## AgZn2MnSe4 (I-42m)
r²SCAN results
average vibrational frequency of the silver atoms: 83 cm^-1
average vibrational frequency of the zinc atoms: 138 cm^-1
average vibrational frequency of the manganese atoms: 174 cm^-1
average vibrational frequency of the selenium atoms: 145 cm^-1

## ramsdellite manganese dioxide, at 300 kelvin
r2SCAN+U results
wavenumber below which vibrational modes carry 50% of the heat current: 128 cm^-1
wavenumber below which vibrational modes carry 90% of the heat current: 278 cm^-1

## Ba2Ag2AsP (P-6m2)
r2SCAN+rVV10 results
theoretical E_g: 0.5 eV

## lithium hexafluoroplatinate(IV) (Li2PtF6) (P42/mnm), n-type conduction
r2SCAN + SOC results
Seebeck coefficient at 600 K and a carrier concentration of 1e+18 cm⁻³: -820 μV/K
Seebeck coefficient at 600 K and a carrier concentration of 1e+19 cm⁻³: -621 μV/K
Seebeck coefficient at 600 K and a carrier concentration of 1e+20 cm⁻³: -423 μV/K
Seebeck coefficient at 600 K and a carrier concentration of 1e+21 cm⁻³: -222 μV/K

## BaVWO6 (C2)
r2SCAN+U and HSE06 results
remark: has imaginary modes
electronic contribution to the dielectric constant: 4.07
RI: 2.02
birefringence: 0.355
reflectivity below the band gap: 0.114
electronic contribution to the polarizability: 16.0 Å³ per formula unit
highest infrared-active longitudinal optical mode frequency: 806 cm^-1

## La4Mn5Si4O22 (C2/m)
r2SCAN+U results
formation energy: -3.0 eV per atom

## iridium tetrafluoride (IrF4) (Fdd2)
r2SCAN and HSE06 results
remark: signs depend on the cell's orientation
piezo constant e15: 0.00 C m⁻²
piezo constant e24: 0.08 C m⁻²
piezo constant e31: 0.19 C m⁻²
piezo constant e32: 0.25 C m⁻²
piezo constant e33: 0.34 C m⁻²

## SmCrS3 (Pnma)
r²SCAN results
average vibrational frequency of the samarium atoms: 105 cm^-1
average vibrational frequency of the chromium atoms: 228 cm^-1
average vibrational frequency of the sulfur atoms: 255 cm^-1